Q: What does DFT-r2SCAN give for NpRh$_{2}$Si$_{2}$ (space group I4/mmm, tetragonal)?
A: The plasma energy ħω_p is 3.50 eV, the square root of the mean-square Fermi velocity is 3.82 ×10⁵ m/s, the product of resistivity and mean free path is 16.6 ×10⁻¹⁶ Ω m², the minimum unscreened plasma frequency is 3.15 eV, the plasma frequency along the direction where it is highest is 4.11 eV and the electrical resistivity times electron mean free path (ρ·λ) for transport along the best axis is 12.9 ×10⁻¹⁶ Ω m².

Q: What does DFT-r2SCAN give for TiIrAu (space group Cmcm, orthorhombic)?
A: The plasma energy ħω_p is 3.62 eV, the square root of the mean-square Fermi velocity is 4.64 ×10⁵ m/s, the product of resistivity and mean free path is 18.0 ×10⁻¹⁶ Ω m², the minimum unscreened plasma frequency is 2.34 eV, the plasma frequency along the direction where it is highest is 4.20 eV and the electrical resistivity times electron mean free path (ρ·λ) for transport along the best axis is 13.3 ×10⁻¹⁶ Ω m².

Q: What does DFT-r2SCAN give for Ti$_{5}$GaAl$_{2}$ (space group I4/mmm, tetragonal)?
A: The plasma energy ħω_p is 3.25 eV, the square root of the mean-square Fermi velocity is 2.70 ×10⁵ m/s, the product of resistivity and mean free path is 13.4 ×10⁻¹⁶ Ω m², the minimum unscreened plasma frequency is 2.51 eV, the plasma frequency along the direction where it is highest is 3.57 eV and the electrical resistivity times electron mean free path (ρ·λ) for transport along the best axis is 10.9 ×10⁻¹⁶ Ω m².

Q: What does DFT-r2SCAN give for CoUS$_{3}$ (space group Pnma, orthorhombic)?
A: The plasma energy ħω_p is 0.77 eV, the square root of the mean-square Fermi velocity is 1.21 ×10⁵ m/s, the product of resistivity and mean free path is 110 ×10⁻¹⁶ Ω m², the minimum unscreened plasma frequency is 0.65 eV, the plasma frequency along the direction where it is highest is 0.85 eV and the electrical resistivity times electron mean free path (ρ·λ) for transport along the best axis is 92.5 ×10⁻¹⁶ Ω m².

Task: estimate the DFT-r2SCAN result for Fe$_{2}$Pd$_{8}$Sb (space group C2/m, monoclinic).
Answer: plasma energy ħω_p 3.79 eV, square root of the mean-square Fermi velocity 4.03 ×10⁵ m/s, product of resistivity and mean free path 16.7 ×10⁻¹⁶ Ω m², minimum unscreened plasma frequency 3.46 eV, plasma frequency along the direction where it is highest 4.16 eV and electrical resistivity times electron mean free path (ρ·λ) for transport along the best axis 14.7 ×10⁻¹⁶ Ω m²

Task: estimate the DFT-r2SCAN result for Ni4In3Ga2 (space group C2/m).
Answer: plasma energy ħω_p 4.44 eV, square root of the mean-square Fermi velocity 5.53 ×10⁵ m/s, product of resistivity and mean free path 14.8 ×10⁻¹⁶ Ω m², minimum unscreened plasma frequency 3.67 eV, plasma frequency along the direction where it is highest 5.46 eV and electrical resistivity times electron mean free path (ρ·λ) for transport along the best axis 11.0 ×10⁻¹⁶ Ω m²

Task: estimate the DFT-r2SCAN result for intermetallic Pd2AlBi (space group P4/mmm, tetragonal).
Answer: plasma energy ħω_p 6.22 eV, square root of the mean-square Fermi velocity 8.38 ×10⁵ m/s, product of resistivity and mean free path 11.7 ×10⁻¹⁶ Ω m², minimum unscreened plasma frequency 4.95 eV, plasma frequency along the direction where it is highest 6.77 eV and electrical resistivity times electron mean free path (ρ·λ) for transport along the best axis 10.7 ×10⁻¹⁶ Ω m²

Task: estimate the DFT-r2SCAN result for Ca$_{2}$ScPd$_{4}$Sn$_{3}$ (space group P$\bar{4}$m2, tetragonal).
Answer: plasma energy ħω_p 3.62 eV, square root of the mean-square Fermi velocity 5.00 ×10⁵ m/s, product of resistivity and mean free path 19.6 ×10⁻¹⁶ Ω m², minimum unscreened plasma frequency 2.33 eV, plasma frequency along the direction where it is highest 4.11 eV and electrical resistivity times electron mean free path (ρ·λ) for transport along the best axis 15.3 ×10⁻¹⁶ Ω m²

Q: What does DFT-r2SCAN give for Y3Au4Al4 (space group Immm)?
A: The plasma energy ħω_p is 4.14 eV, the square root of the mean-square Fermi velocity is 5.12 ×10⁵ m/s, the product of resistivity and mean free path is 15.5 ×10⁻¹⁶ Ω m², the minimum unscreened plasma frequency is 3.27 eV, the plasma frequency along the direction where it is highest is 5.18 eV and the electrical resistivity times electron mean free path (ρ·λ) for transport along the best axis is 9.46 ×10⁻¹⁶ Ω m².

Q: What does DFT-r2SCAN give for ScZr$_{2}$N$_{2}$ (space group Immm, orthorhombic)?
A: The plasma energy ħω_p is 4.30 eV, the square root of the mean-square Fermi velocity is 4.15 ×10⁵ m/s, the product of resistivity and mean free path is 12.7 ×10⁻¹⁶ Ω m², the minimum unscreened plasma frequency is 3.93 eV, the plasma frequency along the direction where it is highest is 4.88 eV and the electrical resistivity times electron mean free path (ρ·λ) for transport along the best axis is 11.4 ×10⁻¹⁶ Ω m².

Task: estimate the DFT-r2SCAN result for Ir2CuZn3 (space group Cmmm).
Answer: plasma energy ħω_p 4.94 eV, square root of the mean-square Fermi velocity 9.12 ×10⁵ m/s, product of resistivity and mean free path 19.2 ×10⁻¹⁶ Ω m², minimum unscreened plasma frequency 4.45 eV, plasma frequency along the direction where it is highest 5.46 eV and electrical resistivity times electron mean free path (ρ·λ) for transport along the best axis 16.2 ×10⁻¹⁶ Ω m²

Task: estimate the r2SCAN+rVV10 result for La$_{3}$PtNTe (space group P2$_{1}$/m, monoclinic).
Answer: plasma energy ħω_p 0.77 eV, square root of the mean-square Fermi velocity 1.65 ×10⁵ m/s, product of resistivity and mean free path 153 ×10⁻¹⁶ Ω m², minimum unscreened plasma frequency 0.64 eV, plasma frequency along the direction where it is highest 0.91 eV and electrical resistivity times electron mean free path (ρ·λ) for transport along the best axis 113 ×10⁻¹⁶ Ω m²

Task: estimate the DFT-r2SCAN result for LaIrSn$_{2}$ (space group Cmcm, orthorhombic).
Answer: plasma energy ħω_p 4.29 eV, square root of the mean-square Fermi velocity 6.45 ×10⁵ m/s, product of resistivity and mean free path 17.7 ×10⁻¹⁶ Ω m², minimum unscreened plasma frequency 2.37 eV, plasma frequency along the direction where it is highest 5.28 eV and electrical resistivity times electron mean free path (ρ·λ) for transport along the best axis 11.6 ×10⁻¹⁶ Ω m²

Q: What does r2SCAN+rVV10 give for Cu$_{2}$(SeH)Se (space group C2/m, monoclinic)?
A: The plasma energy ħω_p is 2.42 eV, the square root of the mean-square Fermi velocity is 2.86 ×10⁵ m/s, the product of resistivity and mean free path is 25.6 ×10⁻¹⁶ Ω m², the minimum unscreened plasma frequency is 2.00 eV, the plasma frequency along the direction where it is highest is 2.89 eV and the electrical resistivity times electron mean free path (ρ·λ) for transport along the best axis is 19.6 ×10⁻¹⁶ Ω m².

Q: What does DFT-r2SCAN give for Au$_{2}$AlSn (space group P2$_{1}$/m, monoclinic)?
A: The plasma energy ħω_p is 6.28 eV, the square root of the mean-square Fermi velocity is 9.77 ×10⁵ m/s, the product of resistivity and mean free path is 13.2 ×10⁻¹⁶ Ω m², the minimum unscreened plasma frequency is 5.51 eV, the plasma frequency along the direction where it is highest is 6.86 eV and the electrical resistivity times electron mean free path (ρ·λ) for transport along the best axis is 11.7 ×10⁻¹⁶ Ω m².

Q: What does DFT-r2SCAN give for LaRuPO (space group P4/nmm, tetragonal)?
A: The plasma energy ħω_p is 2.64 eV, the square root of the mean-square Fermi velocity is 3.85 ×10⁵ m/s, the product of resistivity and mean free path is 32.8 ×10⁻¹⁶ Ω m², the minimum unscreened plasma frequency is 0.58 eV, the plasma frequency along the direction where it is highest is 3.21 eV and the electrical resistivity times electron mean free path (ρ·λ) for transport along the best axis is 23.1 ×10⁻¹⁶ Ω m².

Q: What does DFT-r2SCAN give for NbV3Mo4 (space group P4/mmm)?
A: The plasma energy ħω_p is 7.58 eV, the square root of the mean-square Fermi velocity is 7.41 ×10⁵ m/s, the product of resistivity and mean free path is 6.69 ×10⁻¹⁶ Ω m², the minimum unscreened plasma frequency is 7.57 eV, the plasma frequency along the direction where it is highest is 7.59 eV and the electrical resistivity times electron mean free path (ρ·λ) for transport along the best axis is 6.65 ×10⁻¹⁶ Ω m².

Task: estimate the DFT-r2SCAN result for Ni$_{3}$IrB$_{2}$ (space group C2/m, monoclinic).
Answer: plasma energy ħω_p 3.98 eV, square root of the mean-square Fermi velocity 3.93 ×10⁵ m/s, product of resistivity and mean free path 13.4 ×10⁻¹⁶ Ω m², minimum unscreened plasma frequency 2.93 eV, plasma frequency along the direction where it is highest 4.77 eV and electrical resistivity times electron mean free path (ρ·λ) for transport along the best axis 9.67 ×10⁻¹⁶ Ω m²

Task: estimate the r2SCAN+rVV10 result for Sr2Rh2Br (space group P63/mmc).
Answer: plasma energy ħω_p 2.17 eV, square root of the mean-square Fermi velocity 3.23 ×10⁵ m/s, product of resistivity and mean free path 37.5 ×10⁻¹⁶ Ω m², minimum unscreened plasma frequency 0.36 eV, plasma frequency along the direction where it is highest 2.65 eV and electrical resistivity times electron mean free path (ρ·λ) for transport along the best axis 25.2 ×10⁻¹⁶ Ω m²

Q: What does DFT-r2SCAN give for ScPS (space group Pnma, orthorhombic)?
A: The plasma energy ħω_p is 0.77 eV, the square root of the mean-square Fermi velocity is 2.83 ×10⁵ m/s, the product of resistivity and mean free path is 252 ×10⁻¹⁶ Ω m², the minimum unscreened plasma frequency is 0.50 eV, the plasma frequency along the direction where it is highest is 0.91 eV and the electrical resistivity times electron mean free path (ρ·λ) for transport along the best axis is 180 ×10⁻¹⁶ Ω m².

Q: What does DFT-r2SCAN give for AgAuGa4 (space group P4/mmm)?
A: The plasma energy ħω_p is 7.66 eV, the square root of the mean-square Fermi velocity is 11.9 ×10⁵ m/s, the product of resistivity and mean free path is 10.3 ×10⁻¹⁶ Ω m², the minimum unscreened plasma frequency is 7.42 eV, the plasma frequency along the direction where it is highest is 7.78 eV and the electrical resistivity times electron mean free path (ρ·λ) for transport along the best axis is 9.90 ×10⁻¹⁶ Ω m².

Task: estimate the r2SCAN+rVV10 result for ZnBi (space group P63/mmc).
Answer: plasma energy ħω_p 8.40 eV, square root of the mean-square Fermi velocity 13.7 ×10⁵ m/s, product of resistivity and mean free path 9.99 ×10⁻¹⁶ Ω m², minimum unscreened plasma frequency 7.16 eV, plasma frequency along the direction where it is highest 8.95 eV and electrical resistivity times electron mean free path (ρ·λ) for transport along the best axis 9.13 ×10⁻¹⁶ Ω m²

Task: estimate the DFT-r2SCAN result for CeMgPd$_{5}$P$_{2}$ (space group P4/mmm, tetragonal).
Answer: plasma energy ħω_p 3.14 eV, square root of the mean-square Fermi velocity 5.26 ×10⁵ m/s, product of resistivity and mean free path 27.5 ×10⁻¹⁶ Ω m², minimum unscreened plasma frequency 2.57 eV, plasma frequency along the direction where it is highest 3.39 eV and electrical resistivity times electron mean free path (ρ·λ) for transport along the best axis 24.1 ×10⁻¹⁶ Ω m²

Task: estimate the DFT-r2SCAN result for La2Cu4AlGe3 (space group P-4m2).
Answer: plasma energy ħω_p 4.46 eV, square root of the mean-square Fermi velocity 6.19 ×10⁵ m/s, product of resistivity and mean free path 16.1 ×10⁻¹⁶ Ω m², minimum unscreened plasma frequency 3.44 eV, plasma frequency along the direction where it is highest 4.90 eV and electrical resistivity times electron mean free path (ρ·λ) for transport along the best axis 13.5 ×10⁻¹⁶ Ω m²

Q: What does DFT-r2SCAN give for Zr$_{2}$TiGa$_{2}$ (space group P4/mbm, tetragonal)?
A: The plasma energy ħω_p is 2.10 eV, the square root of the mean-square Fermi velocity is 2.14 ×10⁵ m/s, the product of resistivity and mean free path is 26.3 ×10⁻¹⁶ Ω m², the minimum unscreened plasma frequency is 1.67 eV, the plasma frequency along the direction where it is highest is 2.29 eV and the electrical resistivity times electron mean free path (ρ·λ) for transport along the best axis is 22.1 ×10⁻¹⁶ Ω m².

Task: estimate the DFT-r2SCAN result for Sc$_{8}$RuSn$_{2}$ (space group Immm, orthorhombic).
Answer: plasma energy ħω_p 2.23 eV, square root of the mean-square Fermi velocity 2.38 ×10⁵ m/s, product of resistivity and mean free path 25.8 ×10⁻¹⁶ Ω m², minimum unscreened plasma frequency 1.88 eV, plasma frequency along the direction where it is highest 2.73 eV and electrical resistivity times electron mean free path (ρ·λ) for transport along the best axis 18.1 ×10⁻¹⁶ Ω m²

Q: What does DFT-r2SCAN give for ordered Zr$_{0.75}$Ti$_{0.25}$Al$_{2}$ (space group R3m, rhombohedral)?
A: The plasma energy ħω_p is 1.64 eV, the square root of the mean-square Fermi velocity is 3.20 ×10⁵ m/s, the product of resistivity and mean free path is 65.8 ×10⁻¹⁶ Ω m², the minimum unscreened plasma frequency is 1.64 eV, the plasma frequency along the direction where it is highest is 1.65 eV and the electrical resistivity times electron mean free path (ρ·λ) for transport along the best axis is 65.8 ×10⁻¹⁶ Ω m².

Task: estimate the r2SCAN+rVV10 result for PtTe2I (space group C2/m).
Answer: plasma energy ħω_p 4.37 eV, square root of the mean-square Fermi velocity 6.83 ×10⁵ m/s, product of resistivity and mean free path 18.7 ×10⁻¹⁶ Ω m², minimum unscreened plasma frequency 3.98 eV, plasma frequency along the direction where it is highest 4.59 eV and electrical resistivity times electron mean free path (ρ·λ) for transport along the best axis 17.2 ×10⁻¹⁶ Ω m²

Task: estimate the DFT-r2SCAN result for Ti$_{3}$FeRu$_{4}$ (space group P4/mmm, tetragonal).
Answer: plasma energy ħω_p 4.36 eV, square root of the mean-square Fermi velocity 5.71 ×10⁵ m/s, product of resistivity and mean free path 16.2 ×10⁻¹⁶ Ω m², minimum unscreened plasma frequency 4.04 eV, plasma frequency along the direction where it is highest 4.51 eV and electrical resistivity times electron mean free path (ρ·λ) for transport along the best axis 15.5 ×10⁻¹⁶ Ω m²

Q: What does DFT-r2SCAN give for Ca$_{2}$Mg$_{3}$Al (space group R$\bar{3}$m, rhombohedral)?
A: The plasma energy ħω_p is 4.73 eV, the square root of the mean-square Fermi velocity is 6.08 ×10⁵ m/s, the product of resistivity and mean free path is 14.5 ×10⁻¹⁶ Ω m², the minimum unscreened plasma frequency is 4.44 eV, the plasma frequency along the direction where it is highest is 5.26 eV and the electrical resistivity times electron mean free path (ρ·λ) for transport along the best axis is 12.3 ×10⁻¹⁶ Ω m².

Task: estimate the DFT-r2SCAN result for Zr$_{6}$AlP$_{2}$ (space group P$\bar{6}$2m, hexagonal).
Answer: plasma energy ħω_p 2.31 eV, square root of the mean-square Fermi velocity 3.93 ×10⁵ m/s, product of resistivity and mean free path 37.1 ×10⁻¹⁶ Ω m², minimum unscreened plasma frequency 1.74 eV, plasma frequency along the direction where it is highest 3.16 eV and electrical resistivity times electron mean free path (ρ·λ) for transport along the best axis 20.2 ×10⁻¹⁶ Ω m²

Q: What does DFT-r2SCAN give for Sr4RhSb (space group C2/c)?
A: The plasma energy ħω_p is 1.71 eV, the square root of the mean-square Fermi velocity is 3.42 ×10⁵ m/s, the product of resistivity and mean free path is 61.3 ×10⁻¹⁶ Ω m², the minimum unscreened plasma frequency is 1.28 eV, the plasma frequency along the direction where it is highest is 2.11 eV and the electrical resistivity times electron mean free path (ρ·λ) for transport along the best axis is 44.3 ×10⁻¹⁶ Ω m².